With r²SCAN+rVV10, we obtain for Mo1 S4 Se2 Ta2 (P-6m2) (-1.5% biaxial strain in the (0001) plane) a relative change in the (0001) interplanar spacing of 0.491 %.
Calculations on C2 Si1 Zr1 (P3m1) (+1% biaxial strain in the (0001) plane) with DFT (PBEsol) yield a relative change in the (0001) interplanar spacing of -0.626 %.
Calculations on As4 Ca1 Mg5 (P-3m1) (-1% biaxial strain in the (0001) plane) with HSE06 hybrid DFT yield a relative change in the (0001) interplanar spacing of 0.573 %.
With HSE06 hybrid DFT, we obtain for B5AlN4P2 (R3) (-0.5% biaxial strain in the (0001) plane) a relative change in the (0001) interplanar spacing of 0.267 %.
Calculations on AuPbBi (P3m1) (-1% biaxial strain in the (0001) plane) with r2SCAN meta-GGA yield a relative change in the (0001) interplanar spacing of 1.126 %.
With r²SCAN+rVV10, we obtain for SnSiTe3 (P-31m) (-0.75% biaxial strain in the (0001) plane) a relative change in the (0001) interplanar spacing of 0.703 %.
Calculations on InGa2B2Bi5 (R3m) (+3.6% biaxial strain in the (0001) plane) with r2SCAN meta-GGA yield a relative change in the (0001) interplanar spacing of -2.022 %.
With r2SCAN meta-GGA, we obtain for ordered Nb<sub>2</sub>In<sub>0.5</sub>Ga<sub>0.5</sub>C (P-6m2) (-2.4% biaxial strain in the (0001) plane) a relative change in the (0001) interplanar spacing of 2.109 %.
Calculations on zinc aluminum selenide (ZnAl<sub>2</sub>Se<sub>4</sub>) (R-3m) (+3% biaxial strain in the (0001) plane) with HSE06+D3 yield a relative change in the (0001) interplanar spacing of -1.576 %.
Calculations on PtMo2Se2Te4 (P-6m2) (+2% biaxial strain in the (0001) plane) with r²SCAN+rVV10 yield a relative change in the (0001) interplanar spacing of -1.571 %.
Calculations on Ca1 Si1 Zn1 (P6<sub>3</sub>/mmc) (-1.5% biaxial strain in the (0001) plane) with r2SCAN meta-GGA yield a relative change in the (0001) interplanar spacing of 1.319 %.
Calculations on Ga1 Y3 Zn2 (P-3m1) (+1.6% biaxial strain in the (0001) plane) with r2SCAN meta-GGA yield a relative change in the (0001) interplanar spacing of -0.626 %.
With r2SCAN meta-GGA, we obtain for LuIrAl (P-62m) (-1.2% biaxial strain in the (0001) plane) a relative change in the (0001) interplanar spacing of 2.189 %.
Calculations on 21H-silicon carbide (-1.5% biaxial strain in the (0001) plane) with r2SCAN meta-GGA yield a relative change in the (0001) interplanar spacing of 0.280 %.
With rev-vdW-DF2, we obtain for CaB2F8 (P-3m1) (-0.8% biaxial strain in the (0001) plane) a relative change in the (0001) interplanar spacing of 1.893 %.
Calculations on Bi1 Ga1 In4 P4 (R3m) (-1% biaxial strain in the (0001) plane) with r2SCAN meta-GGA yield a relative change in the (0001) interplanar spacing of 0.716 %.